| Crystal | Space group | Case | Functional | Remark | Result |
|---|---|---|---|---|---|
| K6AsBi | P-6m2 | -1% biaxial strain in the (10-10) plane | SevenNet-l3i5 (machine-learned potential) | - | E(ε) − E(0) 0.450 meV per atom; ⟨σ∥⟩ (tension positive) -0.166 GPa |
| FeS2Zr | Pmma | - | DFT-PBEsol | not the ground state | average DOS within approximately ±0.2 eV of the Fermi level 0.689 states/eV per atom; near-EF spin polarization -29.34 %; largest atomic spin magnetic moment 2.523 μB |
| BeMgP4Pb2 | I-4 | - | DFT-HSE06 | - | formation enthalpy -0.10 eV/atom |
| Nb2CoIr | Pmn21 | -1.5% biaxial strain in the (010) plane | DFT-PBEsol | - | average DOS within approximately ±0.2 eV of the Fermi level 0.642 states/eV per atom; E(ε) − E(0) 3.541 meV per atom; ⟨σ∥⟩ (tension positive) -2.079 GPa |
| LaPtAuPb2 | P4/nmm | - | DFT (LDA) | doubtful: it includes the strain energy of another functional's geometry | formation enthalpy -0.50 eV/atom |
| AsGa4PSb2 | I-42m | - | DFT-r2SCAN | - | volume 25.0 Å^3/atom |
| Mn3Pt5 | P2/m | under biaxial strain of +1% in the (001) plane, other dimensions fixed | DFT-HSE06 | - | calculated electronic band gap 0.00 eV |
| C12H10I2CdN2O4 | P-1 | - | MS2 | doubtful: it includes the strain energy of another functional's geometry | formation enthalpy -0.36 eV/atom |
| Na6CdS4 | P63mc | - | DFT-r2SCAN | - | formation enthalpy -1.21 eV/atom |
| Be2HgZnSeTe3 | Pmm2 | - | PET-OMat-S (machine-learned potential) | - | formation enthalpy -0.36 eV/atom |
| Al5Ni2Pt | I4/mmm | lattice parameters set to Fe5PtNi2 values | DFT-PBEsol | - | mean nearest-neighbor separation 2.406 Å; average of the 12 shortest interatomic distances from the Al site 2.564 Å |
| Al2In2S3Se | C2/m | C2/m ordered phase, 40% dissimilar pairs | MACE-MPA-0 (machine-learned potential) | - | energy per atom referenced to the Cm-ordered phase with 40% unlike pairs 1.911 meV per atom |
| NiSe2Zr6 | P-62m | - | SevenNet-l3i5 (machine-learned potential) | - | lowest zone-center optical phonon frequency (negative if imaginary) 79.47 cm⁻¹ |
| Al3In2P4Sb | Cm | - | rSCAN | doubtful: it includes the strain energy of another functional's geometry | formation enthalpy -0.51 eV/atom |
| Ga2HfMg2Rh2Zr | Fmm2 | - | PET-MAD-S 1.6 (machine-learned potential) | - | B0 94 GPa |
| C14H12F12I2N2 | P-1 | at a pressure of 6 GPa | PET-MAD-S 1.6+D3(BJ) (machine-learned potential) | without LO-TO splitting | highest Γ-point phonon frequency 3212 cm⁻¹ |